Calculated properties

1. cubic BAs, chromium replacing boron, charge q = 0, 2S = 3: r²SCAN distance from Cr to As (the nearest As) 2.30 Å, distance from Cr to As (the 2nd to 4th nearest As) 2.31 Å